First-principles data

Compound	Symmetry	Theory	Result
TiRu2Sb	P4/mmm, no. 123	DFT (PBEsol)	C13 173.0 GPa; C33 316.9 GPa; C44 90.59 GPa; polarization-averaged intraband plasma energy 3.779 eV; intraband plasma energy for polarisation parallel to the basal plane 3.040 eV; ω_p ∥ c 4.934 eV
NaMoO2	R-3m	DFT (PBEsol)	C13 85.79 GPa; C33 293.4 GPa; C44 92.58 GPa; polycrystalline Poisson's ratio ν (Hill average) 0.264; isotropic aggregate V_P 6.918 km/s; v_t (polycrystal) 3.920 km/s
CdInAlTe4	I-4, no. 82	HISS+SOC	C13 23.84 GPa; C33 42.74 GPa; C44 23.87 GPa; polycrystalline Poisson's ratio ν (Hill average) 0.261; isotropic aggregate V_P 3.075 km/s; v_t (polycrystal) 1.748 km/s
NaICl6	R-3, no. 148	DFT (r2SCAN)	C13 8.77 GPa; C33 24.95 GPa; C44 7.93 GPa; polycrystalline Poisson's ratio ν (Hill average) 0.275; isotropic aggregate V_P 2.856 km/s; v_t (polycrystal) 1.591 km/s
Li2MgZnAs2	P-4m2, no. 115	BLYP	C13 25.94 GPa; C33 98.29 GPa; C44 40.86 GPa; polycrystalline Poisson's ratio ν (Hill average) 0.192; isotropic aggregate V_P 5.366 km/s; v_t (polycrystal) 3.314 km/s
Ca2AuPd	P4/mmm, no. 123	hybrid DFT (HSE06)	C13 36.05 GPa; C33 87.37 GPa; C44 25.43 GPa; polycrystalline Poisson's ratio ν (Hill average) 0.293; isotropic aggregate V_P 3.529 km/s; v_t (polycrystal) 1.909 km/s
La2AsSe	P4/mmm, no. 123	DFT-LDA	C13 20.77 GPa; C33 206.6 GPa; C44 27.66 GPa; polycrystalline Poisson's ratio ν (Hill average) 0.265; isotropic aggregate V_P 4.658 km/s; v_t (polycrystal) 2.635 km/s
Ga4AlP3As2	R3m	DFT (PBEsol)	C13 38.19 GPa; C33 160.4 GPa; C44 41.79 GPa; polycrystalline Poisson's ratio ν (Hill average) 0.249; empirical Vickers hardness estimate 7.180 GPa; isotropic aggregate V_P 5.749 km/s
ScTiInAl	I4/mmm, no. 139	DFT (PBEsol)	C13 66.83 GPa; C33 140.5 GPa; C44 80.19 GPa; maximum spin magnetic moment on a single atom 0.748 μB; polycrystalline Poisson's ratio ν (Hill average) 0.239; isotropic aggregate V_P 5.655 km/s
CaLuZn	I4mm, no. 107	DFT (PBEsol)	C13 27.77 GPa; C33 66.36 GPa; C44 29.50 GPa; polarization-averaged intraband plasma energy 3.107 eV; intraband plasma energy for polarisation parallel to the basal plane 3.164 eV; ω_p ∥ c 2.992 eV
InGaB2N4	I-42m, no. 121	DFT (PBEsol)	C13 167.3 GPa; C33 448.1 GPa; C44 156.0 GPa; polycrystalline Poisson's ratio ν (Hill average) 0.256; empirical Vickers hardness estimate 21.02 GPa; isotropic aggregate V_P 8.439 km/s
SiBiTe3	P-31m, no. 162	rVV10	C13 13.71 GPa; C33 29.19 GPa; C44 9.56 GPa; polycrystalline Poisson's ratio ν (Hill average) 0.290
VPd6In	P4/mmm, no. 123	DFT (PBEsol)	C13 153.4 GPa; C33 266.6 GPa; C44 98.36 GPa; maximum spin magnetic moment on a single atom 0.188 μB; polycrystalline Poisson's ratio ν (Hill average) 0.316; isotropic aggregate V_P 5.176 km/s
La3Ag	P4/mmm, no. 123	DFT (PBEsol)	C13 29.19 GPa; C33 39.73 GPa; C44 30.27 GPa; polarization-averaged intraband plasma energy 4.590 eV; intraband plasma energy for polarisation parallel to the basal plane 4.809 eV; ω_p ∥ c 4.118 eV
Ca2AgY	P4mm, no. 99	DFT (PBEsol)	C13 20.42 GPa; C33 48.83 GPa; C44 19.15 GPa; polarization-averaged intraband plasma energy 2.812 eV; intraband plasma energy for polarisation parallel to the basal plane 2.565 eV; ω_p ∥ c 3.249 eV
InAl3P2Sb2	R3m, no. 160	DFT (PBEsol)	C13 34.42 GPa; C33 121.9 GPa; C44 27.59 GPa; polycrystalline Poisson's ratio ν (Hill average) 0.280; empirical Vickers hardness estimate 4.846 GPa; isotropic aggregate V_P 5.115 km/s
Cr2Sn	I4/mmm	DFT (r2SCAN)	C13 139.7 GPa; C33 289.8 GPa; C44 94.91 GPa; polycrystalline Poisson's ratio ν (Hill average) 0.288; isotropic aggregate V_P 6.003 km/s; v_t (polycrystal) 3.274 km/s
Ga2Al2B3As7	I-4m2, no. 119	DFT (PBEsol)	C13 60.57 GPa; C33 171.4 GPa; C44 67.82 GPa; polycrystalline Poisson's ratio ν (Hill average) 0.237; empirical Vickers hardness estimate 8.817 GPa; isotropic aggregate V_P 5.936 km/s
Nb2CoIr3	R-3m, no. 166	DFT (PBEsol)	C13 180.0 GPa; C33 511.1 GPa; C44 109.2 GPa; maximum spin magnetic moment on a single atom 0.468 μB; polycrystalline Poisson's ratio ν (Hill average) 0.305; isotropic aggregate V_P 5.532 km/s
B4P2AsSb	P-4m2	DFT (PBEsol)	C13 73.71 GPa; C33 283.0 GPa; C44 143.9 GPa; polycrystalline Poisson's ratio ν (Hill average) 0.158; empirical Vickers hardness estimate 19.11 GPa; isotropic aggregate V_P 8.180 km/s
ZrIr2Ga	I4/mmm, no. 139	DFT (PBEsol)	C13 191.4 GPa; C33 326.4 GPa; C44 94.26 GPa; polycrystalline Poisson's ratio ν (Hill average) 0.343; isotropic aggregate V_P 4.819 km/s; v_t (polycrystal) 2.354 km/s
Al7PSb6	I-4m2, no. 119	DFT (PBEsol)	C13 43.13 GPa; C33 83.46 GPa; C44 38.40 GPa; polycrystalline Poisson's ratio ν (Hill average) 0.274; empirical Vickers hardness estimate 4.592 GPa; isotropic aggregate V_P 4.907 km/s
Cs2LiAlCl6	P-3m1, no. 164	DFT (PBEsol)	C13 2.38 GPa; C33 40.60 GPa; C44 3.50 GPa; polycrystalline Poisson's ratio ν (Hill average) 0.276; isotropic aggregate V_P 2.730 km/s; v_t (polycrystal) 1.518 km/s
YCoH6	R-3m, no. 166	GAM	C13 32.86 GPa; C33 113.0 GPa; C44 30.14 GPa; polycrystalline Poisson's ratio ν (Hill average) 0.250; isotropic aggregate V_P 5.505 km/s; v_t (polycrystal) 3.180 km/s
ScAuO2	R-3m, no. 166	DFT (PBEsol)	C13 118.8 GPa; C33 388.4 GPa; C44 18.70 GPa; polycrystalline Poisson's ratio ν (Hill average) 0.367; isotropic aggregate V_P 4.992 km/s; v_t (polycrystal) 2.285 km/s
YInSTe	R3m, no. 160	DFT (PBEsol)	C13 24.66 GPa; C33 41.84 GPa; C44 17.44 GPa; polycrystalline Poisson's ratio ν (Hill average) 0.288; isotropic aggregate V_P 3.259 km/s; v_t (polycrystal) 1.777 km/s
CdSiS3	R-3, no. 148	vdW-DF-C09	C13 44.45 GPa; C33 121.8 GPa; C44 10.38 GPa; polycrystalline Poisson's ratio ν (Hill average) 0.367
RbRhSe2	R3m, no. 160	DFT (PBEsol)	C13 34.67 GPa; C33 79.98 GPa; C44 26.85 GPa; polycrystalline Poisson's ratio ν (Hill average) 0.281; isotropic aggregate V_P 3.994 km/s; v_t (polycrystal) 2.204 km/s
LaTiZnGe2	I-4m2, no. 119	DFT (PBEsol)	C13 61.59 GPa; C33 137.4 GPa; C44 52.11 GPa; maximum spin magnetic moment on a single atom 0.137 μB; polarization-averaged intraband plasma energy 2.501 eV; intraband plasma energy for polarisation parallel to the basal plane 2.434 eV
LuGa4N5	I4/m, no. 87	DFT (PBEsol)	C13 132.8 GPa; C33 285.4 GPa; C44 125.4 GPa; polycrystalline Poisson's ratio ν (Hill average) 0.257; isotropic aggregate V_P 6.582 km/s; v_t (polycrystal) 3.766 km/s
LaRhNiZn	R3m, no. 160	DFT (PBEsol)	C13 50.38 GPa; C33 127.7 GPa; C44 17.27 GPa; polarization-averaged intraband plasma energy 4.307 eV; intraband plasma energy for polarisation parallel to the basal plane 4.730 eV; ω_p ∥ c 3.304 eV
SnGeTiO6	P312, no. 149	DFT (PBEsol)	C13 142.0 GPa; C33 280.5 GPa; C44 113.9 GPa; polycrystalline Poisson's ratio ν (Hill average) 0.284; isotropic aggregate V_P 7.690 km/s; v_t (polycrystal) 4.221 km/s